DFT results

CF3 adsorbed on silanol-terminated α-cristobalite SiO2(101), 4.9 single (non-geminal) silanols per nm², coverage 0.61 × 10¹⁴ cm⁻², molecular state by r²SCAN+rVV10 (remark: this method missed its lab check; at best metastable, as a reacted form is lower in r2SCAN+rVV10) => E_ads (negative for stable adsorption) -0.28 eV